{"compound": "amorphous InGaZnO4 (cooled at 270 K/ps)", "system": "Zn atom (bonded to 4 O; 3.92 Å from the defect) at an O vacancy (charge 0; the missing O was bonded to 1 In, 2 Ga and 1 Zn; nearest metals Ga at 1.5 Å, Zn at 1.7 Å, Ga at 2.4 Å, In at 2.5 Å and In at 3.5 Å)", "method": "LAK on r2SCAN geometries", "remark": "such values missed their lab check; a learned potential made the glass", "⁶⁷Zn quadrupole coupling constant (C_Q) [MHz]": -13.3}